formula	method	remark	radius of the largest interstitial hole, to the nearest nucleus [Å]
the Σ9 (221)[1-10] symmetric tilt grain boundary in fcc Rh	r2SCAN	-	2.08
asymmetric 40.5° grain boundary (5 -14 3)/(-5 -13 6) (Σ23) in fcc Ag	r2SCAN	-	2.33
asymmetric 48.9° grain boundary (1 -4 0)/(-10 -2 7) (Σ51) in CsCl-type IrAl	r2SCAN	-	2.27
asymmetric [111] tilt grain boundary in fcc Ir with misorientation angle 19.1° and boundary planes (-1 5 -4)/(-1 2 -1)	r2SCAN	-	2.20
Σ3 (112)[1-10] symmetric tilt grain boundary in rock-salt TiC	r2SCAN	-	1.98
the asymmetric 51.7° grain boundary (6 -8 5)/(2 0 -1) (Σ25) in fcc Cu	r2SCAN	-	1.95
Σ61 (11 1 0)[001] symmetric tilt grain boundary in bcc Mo	r2SCAN	may depend on the cell's size	2.36
the (501)[010] symmetric tilt grain boundary in θ-CuAl2	r2SCAN	-	2.14
hcp-Ti symmetric tilt GB, GB plane (11-25), tilt axis [1-100]	r2SCAN	r2SCAN puts another bulk phase lower; a lower structure may exist; may depend on the cell's size; the boundary is a wide layer	2.08
asymmetric 48.6° grain boundary (2 -5 0)/(-14 -1 8) (Σ87) in fluorite CoSi2	r2SCAN	without spin, though a magnetic state lies lower	2.47
the (33-64) twin boundary in WC-type TaN	r2SCAN	a lower structure may exist	2.20
the Σ19 (116)[1-10] symmetric tilt grain boundary in bcc Ta	r2SCAN	-	2.10